Simulation summary

Compound & Symmetry & System & Theory & Remark & Zr-91 spin-dipolar hyperfine constant A$_{dip}$ (A∥ = A$_{iso}$ + 2A_dip) [MHz] \\
\hline
m-ZrO$_{2}$ & - & niobium-lanthanum pair (Nb$_{Zr}$–La$_{Zr}$), charge -1, spin 1/2, about C1 symmetry, nucleus: Zr with 7 O at 2.06 to 2.27 Å, 3.4 Å from the atom with the most spin & DD-PBE0 on HSE06 geometries & hardly checked against measurements for such a metal; the isotropic part lacks core polarization & -0.52 \\
HfZrO4 & Pc & Mn on Hf's site, polar orthorhombic phase, Hf and Zr in alternate (001) planes, charge 0, spin 3/2, about C1 symmetry, nucleus: Zr with 7 O at 2.03 to 2.31 Å, 3.38 Å from the atom with the most spin & hybrid DFT (HSE06) & hardly checked against measurements for such a metal; the isotropic part lacks core polarization & -0.38 \\